Calculated properties

| Formula | Symmetry | Functional | Near-Fermi-level density of states (DOS, window half-width ≈ 0.4 eV) [states/eV per atom] | G_VRH [GPa] | Young's modulus (Voigt–Reuss–Hill average) [GPa] | Second-order elastic constant C11 [GPa] | Second-order elastic constant C12 [GPa] | Second-order elastic constant C13 [GPa] |
|---|---|---|---|---|---|---|---|---|
| tetragonal Sr2Rh4ZnSn3 | P-4m2 | HSE06 | 0.363 | 31.63 | 85.87 | 143.6 | 61.84 | 90.03 |